{"compound": "La6BiSe5", "space_group": "C2/m", "method": "PBEsol", "remark": "without LO-TO splitting", "highest Γ-point phonon frequency [cm^-1]": 192}